Calculated properties

C_i near the SiO₂/4H-SiC interface, polar (0001) and (000-1) faces, 4H-SiC(0001̄)/a-SiO₂, C face, interface 2, 4.5 Å into a-SiO₂, with 1 O + 1 Si nearest neighbours in charge state +2 and 1 O + 2 Si in charge state -2; HSE06 hybrid DFT (remark: one site in one model); net spin moment (charge state +2) 0.00 μB; length of the C atom's shortest bond, to O (charge state +2) 1.109 Å; intrinsic atomic orbital (IAO) charge of the C atom (charge state +2) 0.34 e